Simulation summary

compound	case	theory	remark	result
oxygen vacancy near the interface between HfO2 and Ga-terminated GaAs(001)	5.7 Å into the amorphous HfO2 from interface 2, the lower cation-terminated (001) face of GaAs against HfO2, at a site bonded to 3 Hf, Fermi level at the VBM of GaAs, against O2 molecules	r²SCAN	one site in one model; not converged with the cell's size; not checked against measurements	defect formation energy in charge state +1 4.21 eV
CHOH adsorbate on Ir(111) precovered with ethylcyclopentadienyl at an areal density of 1.2 nm⁻²	cell cross-section 1.61 nm^2	RPBE//rev-vdW-DF2	the same calculation in rev-vdW-DF2 missed its lab check on clean surfaces	ΔE_form with CH4, H2O and H2 gases as the energy reference 1.69 eV
CHOH(ads) on CO-precovered Rh(211) with a CO areal density of 9.4 × 10^14 cm⁻²	cell cross-section 1.07 nm^2	optB88-vdW//rev-vdW-DF2	the same calculation in rev-vdW-DF2 missed its lab check on clean surfaces	ΔE_form with CH4, H2O and H2 gases as the energy reference 1.28 eV
CHOH* on dmbd-precovered Ru(10-15) (1.2 dmbd/nm²)	1.69 nm² cell, dmbd: 2,3-dimethylbutadiene	r²SCAN+rVV10//rev-vdW-DF2	the same calculation in rev-vdW-DF2 missed its lab check on clean surfaces	ΔE_form with CH4, H2O and H2 gases as the energy reference 0.80 eV
tmm adsorbed on Al/Cu-terminated η2-CuAl(001) (axes b < c < a)	tmm: trimethylenemethane	rev-vdW-DF2	this method missed its lab check	ΔE_form (ref. CH4(g) and H2(g)) 2.29 eV
Si on C's site near the interface of nitrided SiO2 on the polar faces of 4H-SiC	0.4 Å into the 4H-SiC from interface 2, the C face, (000-1), of 4H-SiC against nitrided SiO2, at a site bonded to 1 O + 3 Si, Fermi level at the VBM of 4H-SiC, against Si and graphite	r²SCAN	one site in one model; a charge may be bound only by the small cell; not checked against measurements	defect formation energy in charge state -1 3.37 eV; defect formation energy in charge state -2 6.86 eV
cyclo[CCHCHCHCH] adsorbed on Sc/Si-terminated ScSi(010) (axes c < a < b)	-	r²SCAN+rVV10//rev-vdW-DF2	the same calculation in rev-vdW-DF2 missed its lab check	ΔE_form (ref. CH4(g) and H2(g)) 5.50 eV
Zr(cyclo[C(CH3)CHCCHCH]) adsorbed on Al-terminated D023-ZrAl3(110)	-	r²SCAN+rVV10//rev-vdW-DF2	the same calculation in rev-vdW-DF2 missed its lab check	E_form (ref. Zr(s), CH4(g), H2(g)) 5.41 eV
HfCp2NCl adsorbed on Hf/N-terminated HfN(100)	-	rev-vdW-DF2	this method missed its lab check	formation energy (reference states: Hf(s), CH4(g), HCl(g), NH3(g), H2(g)) 5.86 eV